Q: What does r2SCAN give for P at the Mo(110)/TaN(0001) coincidence interface with Ta-terminated WC-type TaN (one solute per 1.05 nm² of interface, lattice-matched at 15:14 surface cells with a 0.4° twist, mismatch strain of 1.4% and -0.7% taken up by TaN) (remark: not checked against measurements; an idealized interface, with no sites tried inside the TaN)?
A: The solute segregation energy to the lowest-energy site from a substitutional site in bulk Mo (negative if bound) is -0.63 eV.

Task: estimate the r2SCAN result for Zr segregated at the Σ9 (114)[1-10] symmetric tilt grain boundary in bcc Mo (substitutional at the most open Mo site, one solute per 0.84 nm²) (remark: this method missed its lab check).
Answer: solute segregation energy, referenced to a substitutional site in bulk Mo (negative values favour segregation) -1.52 eV

Q: What does r2SCAN give for fluorine at the coincidence-lattice interface between the (001) faces of Mo and TiN (substitutional at the Mo site under greatest compression, 0.79 nm² per solute, 8:9 supercell matching, rotation 45°, in-plane strain in TiN of -0.7% and -0.7%) (remark: not checked against measurements; an idealized interface, with no sites tried inside the TiN; the solute relaxes over 1 Å off that site)?
A: The solute segregation energy, referenced to a substitutional site in bulk Mo (negative values favour segregation) is -2.86 eV.

Task: estimate the PBEsol result for F at the coincidence interface of Mo(110) with β-Si3N4(0001) (one solute atom per 1.05 nm², matched at 15:2 surface cells, rotated by 19.5°, Si3N4 strained by 3.6% and 1.5%) (remark: not checked against measurements; an idealized interface, with no sites tried inside the Si3N4; a lower, rearranged form isn't counted).
Answer: solute segregation energy to the lowest-energy site from a substitutional site in bulk Mo (negative if bound) -4.32 eV

Q: What does r2SCAN give for Ta at the coincidence interface of Mo(110) with bcc Ta(110) (one solute per 0.63 nm² of interface, lattice-matched at 9:8 surface cells with a 19.5° twist, mismatch strain of 1.1% and 1.1% taken up by Ta) (remark: not checked against measurements; an idealized interface, with no sites tried inside the Ta; an atom of the conductor has entered the other material)?
A: The solute segregation energy to the lowest-energy site from a substitutional site in bulk Mo (negative if bound) is 0.08 eV.